| formula | case | method | remark | quadrupole coupling C_Q of ¹⁷O [MHz] |
|---|---|---|---|---|
| amorphous InGaZnO4 of low density (5.24 g/cm³) | O atom (bonded to 1 In, 1 Ga and 2 Zn at 1.85 to 2.19 Å), defect-free, quenched sample 5 | LAK on r2SCAN geometries | such values missed their lab check; a learned potential made the glass | -2.16 |